DFT results

copper aluminum telluride [I-42d] / r2SCAN+rVV10 / theoretical density 5.30 g cm⁻³ / energy relative to competing phases -33 meV atom⁻¹ / atomization energy per atom 3.60 eV atom⁻¹ [lab value: density = 5.5 g/cm³ (chalcopyrite)]
Sr7Pb3N2 [Cmmm], temperature: 300 / Boltzmann equation in PET-MAD, on a structure that the potential relaxed and DFT didn't (remark: without scattering by electrons; metallic, and in good metals electrons carry most of the heat; the lattice part leaves out scattering by electrons, so may be too high) / MLIP-BTE κl ∥ b at 300 K 0.84 W m-1 K-1 / lattice contribution to the c-axis thermal conductivity at 300 K from Boltzmann transport theory with a machine learning potential (MLP) 1.73 W m-1 K-1
Mg2Pd3Au [P4/mmm], (111) facet / r²SCAN / surface energy σ 1.27 J m-2
RbNa2NbO4 [P2_1/m] / r²SCAN / theoretical density 3.51 g cm⁻³ / energy relative to competing phases 77 meV atom⁻¹ / atomization energy per atom 4.92 eV atom⁻¹
AuTl8 [I4/mmm] / r²SCAN / atomic volume 29.0 Å³ per atom
Cu3Au-type MnNi3, (110) facet / r²SCAN / surface energy σ 2.45 J m-2
Ca3Zn [Cmcm] / r²SCAN (remark: the magnetic order is undecided) / total magnetic moment per atom 0.07 μB per atom
NaGaGe2O6 pyroxene / r²SCAN / heat of formation -1.95 eV atom⁻¹